Simulation summary

single Cl-for-O substitution in an amorphous oxide with cation composition In:Ga:Zn = 1:3:2 by DD-PBE0 (remark: a learned potential made the glass; not checked against measurements) → standard deviation over sites of the Fermi level, counted upwards from the conduction band minimum, at which the ion takes two electrons and parts into a neutral O vacancy and a distant ion (charge +1) 0.27 eV
amorphous indium zinc oxide (2:1 In:Zn) with one O replaced by F by HSE06 (remark: a learned potential made the glass; not checked against measurements; the sites that gave a value needn't be typical; some of the neutral vacancies are shallow in r2SCAN, and may ionise in a larger cell) → standard deviation over sites of the Fermi level, counted upwards from the conduction band minimum, at which the ion takes two electrons and parts into a neutral O vacancy and a distant ion (charge +1) 0.27 eV
amorphous indium zinc oxide (1:1 In:Zn) with one O replaced by Cl by HISS (remark: a learned potential made the glass; not checked against measurements; the sites that gave a value needn't be typical; some of the neutral vacancies are shallow in r2SCAN, and may ionise in a larger cell) → standard deviation over sites of the Fermi level, counted upwards from the conduction band minimum, at which the ion takes two electrons and parts into a neutral O vacancy and a distant ion (charge +1) 0.27 eV